Calculated properties

low-density amorphous InGaZnO4 (4.75 g/cm³), H atom (neighbours Ga at 1.56 Å (which has 3 O); nearest O at 2.65 and 2.73 Å) at interstitial H (charge -1; as H on metal; nearest metals Ga at 1.6 Å, Zn at 2.4 Å, Ga at 3.3 Å, Zn at 3.4 Å and Zn at 3.5 Å) by LAK on r2SCAN geometries (remark: such values missed their lab check, which had only other elements; a learned potential made the glass; usually not the lowest form at this charge) => nuclear quadrupole coupling constant C_Q of ²H 0.072 MHz, quadrupolar asymmetry parameter ηQ 0.09
a-HfO2 with a surface OH coverage of 6.7 per nm², reaction O-H* + MoO2Cl2 → O-MoO2Cl* + HCl, surface cell area 1.19 nm² by optB88-vdW//r2SCAN+rVV10 (remark: not checked against measurements; one patch of a glass that a learned potential made) => E(adsorbed products) − E(separated reactants) -1.07 eV, reaction energy including product desorption, relative to the separated reactants -0.72 eV, product desorption energy 0.35 eV
bare Ru(0001) surface, Cl atom (in Cl2Mo; bonded to Mo, and to Ru of the surface; one of 2 alike) of the adsorbed product of the step MoCl3* → MoCl2* + Cl* (earlier: MoCl5 dissociates at its bond to Cl, then the fragment gives Cl to the face), surface concentration Γ = 0.99 nm⁻² by r2SCAN+rVV10 (remark: the product may have lower forms) => internuclear distance of the chlorine-molybdenum bond 2.36 Å, r(Cl_ads–Ru_surf) 2.55 Å, vertical distance above the highest heavy atom of the adsorbate-free surface 2.6 Å
pair of neutral Cr and Tc atoms in vacuum, lowest-energy state found, zero impact parameter, as a function of c.m. collision energy by scalar-relativistic LDA (remark: not checked against measurements) => turning-point distance for a collision energy of 1000 eV 0.591 Å, turning-point distance for a collision energy of 3000 eV 0.4097 Å
amorphous In-Ga-Zn-O (In:Ga:Zn = 3:2:1), O atom (bonded to 3 In and 1 Ga; 3.46 Å from the defect) at an O vacancy (charge +2; the missing O was bonded to 2 In and 2 Ga; nearest metals In at 2.2 Å, Ga at 2.2 Å, Ga at 2.3 Å, In at 2.4 Å and In at 3.0 Å) by DFT (r2SCAN) (remark: not checked against measurements; a learned potential made the glass; includes a lasting rearrangement of the glass; without the cell's charged background, about 0.2 eV higher per unit of positive charge; with the core hole its sign may differ) => O 1s binding energy shift without final-state effects, relative to the O average in the defect-free film 0.43 eV, ΔEB(O 1s, initial state) with respect to the same site in the defect-free cell 0.23 eV
the gas-phase ion-pair formation e⁻ + ZrH2Cl2 → ZrH2Cl⁺ + Cl⁻ + e⁻ by r2SCAN-D4//ωB97X-D3(BJ) (remark: not checked against measurements) => Eth (thermochemical, 0 K) 9.16 eV
gaseous Ru(dmap)3, dmap: 1-dimethylamino-2-propoxo by PBE0-D3(BJ) => shortest Ru–O bond distance between the central atom and a ligand 1.952 Å, longest Ru–O coordination distance at the Ru center 2.022 Å, shortest Ru–N bond distance between the central atom and a ligand 2.188 Å, longest Ru–N coordination distance at the Ru center 2.300 Å, IAO net atomic charge on the central ruthenium atom 1.06 e, q(Ru) of the central atom from Bader analysis 1.43 e
amorphous In-Ga-Zn-O (In:Ga:Zn = 1:4:1), In atom (neighbours O at 2.09, 2.17, 2.21, 2.31 and 2.32 Å; H at 1.86 Å; nearest metal Ga at 2.91 Å; 1.86 Å from the defect) at interstitial H (charge -1; as H on metal; nearest metals In at 1.9 Å, In at 2.0 Å, Zn at 2.8 Å, In at 2.9 Å and Ga at 3.2 Å) by LAK on r2SCAN geometries (remark: such values missed their lab check, which had only other elements; a learned potential made the glass; usually not the lowest form at this charge; the sign means little, as η is near 1) => indium-115 quadrupolar coupling C_Q -207 MHz, quadrupolar asymmetry parameter ηQ 0.91
(bis(trimethylsilyl)amido)diethylindium adsorbed on α-cristobalite SiO2(101) with 4.9 single silanols per nm², molecular adsorbate, areal density 0.61 nm⁻² by r2SCAN+rVV10 => adsorbate net charge from Bader analysis 0.12 e, ΔE_vac on adsorption -0.32 eV
monoclinic ZrO2, O-site vacancy, charge -1, spin 1/2, on the O site with 4 Zr at a mean 2.21 Å, about C1 symmetry, nucleus: O with 3 Zr at 2.02 to 2.11 Å, 2.1 Å from the atom with the most spin by hybrid DFT (HSE06) => ¹⁷O A_iso -1.02 MHz, ¹⁷O dipolar hyperfine coupling T (A∥ = a_iso + 2T) -2.38 MHz, nuclear quadrupole coupling constant of ¹⁷O 0.73 MHz, electric field gradient asymmetry parameter 0.76, site spin magnetisation (Voronoi-cell integration) 0.042 electrons, PAW-sphere p spin population of the atom 0.007 electrons
RP-phase Sr2SnO4, fully relaxed, space group P42/ncm, axes of the ideal Ruddlesden-Popper cell with a ≤ b by PBEsol on r2SCAN+rVV10 geometries (remark: this method missed its lab check) => optical relative permittivity parallel to a 3.98, high-frequency relative permittivity ε∞ in the b direction 3.98, optical-frequency dielectric constant for E ∥ c 3.99
aqueous-phase Hf–O bond scission in the HfO2 cluster model Hf(OH)3-OHf(OH)3 by HO2⁻ without O–O cleavage in the anion, 3 extra explicit H2O, [etchant] = 1 M, incoming ligand coordinates to the metal first by ωB97M-V/C-PCM//B3LYP-D4 (remark: this method missed its lab check; in ωB97M-V/SMD it lies below a neighboring minimum, so is no barrier from that side; includes the metal's uptake of water; the metal may hold too few waters; forms with a further bridge, which can be much lower, were left out) => Gibbs free energy of the first transition state (Hf-O bond formation) relative to the separated reactants at 25 °C -164.5 kJ mol⁻¹, Gibbs energy ΔG of transition state 2 (transfer of hydrogen) relative to the infinitely separated reactants at 25 °C -210.0 kJ mol⁻¹